Computed values

NbW₂Si₆ [C2/m] | PET-MAD-S 1.6 (machine-learned potential) | bulk modulus 182 GPa
BiSb₃Se₃Te₃ [P1], point defect Pb_Sb (next to 2 Se and 4 Te), 1 out of 9 | PBE+D3(BJ) | lattice constant a 4.201 Å | lattice constant b 7.203 Å | lattice constant c 10.06 Å | mean distance from the doped site to its 6 nearest neighbours 3.138 Å | change in volume per atom -0.341 %
ScAlO3 [R3c] | DFT-PBE (remark: doubtful) | mean electron effective mass 2.84 electron masses
Co₄Ni₃Cu₅ [Pmm2] | EAM (force field) | volume 11 Å³ per atom
rock-salt LuS [Fm-3m], (001) surface, 13.3 Å film | DFT-PBE | density of states within about 0.2 eV of the Fermi level 0.372 states/eV per atom
FeNi4 [I4/m], neutral Fe vacancy, 30-atom cell | DFT-PBE | density of states within about 0.4 eV of the Fermi level 1.208 states/eV per atom | spin polarisation near the Fermi level -62.54 % | net spin moment of the cell 29.3 μB | largest spin moment on one atom 2.829 μB
Mo₄SSe₇ [Cm], two-dimensional crystal, 2-layer | HSE06@PBE (remark: doubtful) | ionization potential 5.1 eV
HfTaRu2O8 [C2/m] | SevenNet-0 (machine-learned potential) | shear modulus (Hill average) 66.33 GPa | Young's modulus (Hill average) 181.1 GPa | highest zone-centre vibration of the computed cell 694.2 cm⁻¹ | Poisson's ratio (Hill average) 0.365 | longitudinal speed of sound in a polycrystal 6.190 km/s | transverse speed of sound in a polycrystal 2.850 km/s